DFT results

Ag2HgSiS4 (#31), In incorporated on the Hg sublattice (In_Hg), 1-in-4 replacement; WC (remark: doubtful: it includes the strain energy of another functional's geometry); ΔE_sub: 0.4 eV
Hf2SnS4Se2 (#164), Te incorporated on the Se sublattice (Te_Se), 1-in-8 replacement; LDA (remark: doubtful: it includes the strain energy of another functional's geometry); ΔE_sub: 0.8 eV
γ-Ti3O5 (C2/c), Se substituting for O (site 1 of 3), 1 in 20; r2SCAN+rVV10; ΔE_sub: 5.8 eV
VFe4AlSi2 (#166), Zr incorporated on the vanadium sublattice (Zr_V), 1-in-4 replacement; r2SCAN; ΔE_sub: 1.4 eV